With r2SCAN+rVV10, we obtain for a Cl atom (in Cl2P; bonded to P, and to Hf of the surface; one of 2 alike) of reacted PCl3 (split into Cl2P (on Hf and O) and Cl (on Hf)) on bare monoclinic-phase HfO2 (-111) substrate (coverage 0.76 per nm²) (remark: other products may be lower) a d_Cl-P of 2.18 Å, a bond length between adsorbate Cl and surface Hf of 2.85 Å and a vertical position with respect to the top non-H surface atom prior to adsorption of 1.6 Å.